First-principles data

DFT (r2SCAN) gives H_O (one H on an O site) in amorphous InGaZnO4 (total charge -1, r(H–Ga) = 1.62 Å, r(H–In) = 1.81 Å, r(H···O) = 2.25 Å to the nearest O) (remark: a learned potential made the glass; this method's wavenumbers just missed their lab check) a highest harmonic vibrational frequency of H of 2006 1/cm and a net Bader charge of H of -0.47 e.